Calculated properties

We ran r2SCAN meta-GGA on a (102)-oriented surface of CaHf2N3 (Fddd) and found that its E_vac − EF is 1.84 eV.
We ran r2SCAN meta-GGA on a (100)-oriented surface of Cu2HgSiO4 (Pmn21) and found that its E_vac − EF is 5.63 eV.
We ran r2SCAN meta-GGA on the (10-10) surface of Hf7N (P63/mmc) and found that its E_vac − EF is 3.83 eV.
We ran r2SCAN meta-GGA on a (010)-oriented surface of La2AlRuO6 (P21/c) and found that its E_vac − EF is 4.33 eV.
We ran r2SCAN+rVV10 on a (100)-oriented surface of Yb3SiO (Pnma) and found that its E_vac − EF is 2.71 eV.
When a (10-12)-oriented surface of MnNi5Ge3 (P63/mcm) is calculated with r2SCAN meta-GGA, the E_vac − EF is 4.38 eV.
We ran r2SCAN meta-GGA on the (11-20) surface of Pd3AgSn4 (P63/mmc) and found that its E_vac − EF is 4.23 eV.
When a (111)-oriented surface of cubic Laves phase HfW2 is calculated with r2SCAN meta-GGA, the E_vac − EF is 3.08 eV.
We ran r2SCAN meta-GGA on a (0001)-oriented surface of La3Nd2Ge3 (P63/mcm) and found that its E_vac − EF is 2.29 eV.
We ran r2SCAN meta-GGA on a (10-17)-oriented surface of V5Mn4Fe (R-3m) and found that its E_vac − EF is 4.16 eV.
We ran r2SCAN meta-GGA on the (010) surface of TaCoB3 (Cmcm) (no spin) and found that its E_vac − EF is 4.95 eV.
We ran RPBE on the (011) surface of CoRu (Pmma) and found that its E_vac − EF is 4.63 eV.
We ran r2SCAN meta-GGA on a (101)-oriented surface of ScCoGa (Pnma) and found that its E_vac − EF is 3.49 eV.
We ran DFT (PBEsol) on the (110) surface of Ti2IrO6 (P42/mnm) and found that its E_vac − EF is 6.09 eV.
We ran r2SCAN meta-GGA on a (123)-oriented surface of Na14Li (I4/m) and found that its E_vac − EF is 2.94 eV.
When a (101)-oriented surface of Yb4ZrN4 (C2/m) is calculated with r2SCAN meta-GGA, the E_vac − EF is 2.48 eV.
We ran r2SCAN meta-GGA on a (01-18)-oriented surface of Zr3TaN4 (R-3m) and found that its E_vac − EF is 2.38 eV.
We ran r2SCAN meta-GGA on a (111)-oriented surface of PdAu (I41/amd) and found that its E_vac − EF is 5.14 eV.
When the (111) surface of Ni3Zn (Pm-3m) is calculated with r2SCAN meta-GGA, the E_vac − EF is 4.81 eV.
When the (114) surface of Ta3Re4Al (I4/mmm) is calculated with r2SCAN meta-GGA, the E_vac − EF is 4.85 eV.
When a (101)-oriented surface of YbTi8O6 (C2/m) is calculated with r2SCAN meta-GGA, the E_vac − EF is 3.89 eV.
We ran r2SCAN meta-GGA on a (103)-oriented surface of Sc2AgZn (P4/mmm) and found that its E_vac − EF is 3.64 eV.
When a (0001)-oriented surface of Bi2Pd5Te6Br2 (P-3m1) is calculated with r2SCAN+rVV10, the E_vac − EF is 5.19 eV.
We ran r2SCAN meta-GGA on the (11-22) surface of Zr6CN (P-31c) and found that its E_vac − EF is 3.78 eV.
We ran r2SCAN meta-GGA on a (114)-oriented surface of CaRh2Ga2 (I4/mmm) and found that its E_vac − EF is 3.43 eV.
We ran r2SCAN meta-GGA on a (100)-oriented surface of MgPdSe (F-43m) and found that its E_vac − EF is 3.99 eV.
We ran r2SCAN meta-GGA on the (310) surface of Ta4MnSi3 (I4/mcm) and found that its E_vac − EF is 4.19 eV.
We ran r2SCAN meta-GGA on a (331)-oriented surface of Co2TaAl (Fm-3m) and found that its E_vac − EF is 4.50 eV.
We ran r2SCAN meta-GGA on a (001)-oriented surface of Zr3In (Pmma) and found that its E_vac − EF is 3.68 eV.
When the (10-11) surface of NiAs-type NiTe (P63/mmc) is calculated with r2SCAN meta-GGA, the E_vac − EF is 4.71 eV.
When a (213)-oriented surface of MoSi2-type Au2Al (I4/mmm) is calculated with DFT (PBEsol), the E_vac − EF is 4.79 eV.
When the (010) surface of Y5Ge4 (Cmce) is calculated with r2SCAN meta-GGA, the E_vac − EF is 2.95 eV.